First-principles data

With HSE06 ΔSCF on r²SCAN+rVV10 geometries, we obtain for a surface O atom (bonded to O and Si; 0.7 Å below the adsorbate-free surface's top heavy atom; one of 2 alike) beside reacted F2 (split into 2 × F (on Si)) on dehydrated amorphous SiO2 with strained, exposed Si sites and 1.4 free OH/nm² (at a coverage of 0.69/nm²) (remark: its lab check passed, but had no case like this; one small patch, and a learned potential made the glass; the surface is metastable, as it has a lower form; other products may be lower; less sure, as electrons probably drifted into a level that the hole pulls down) an O 1s core-level binding energy (CLBE, from the surface's pre-adsorption vacuum level, aligned to one measured peak) of 539.54 eV and an EB(O 1s) − EB(substrate O 1s) of 1.38 eV.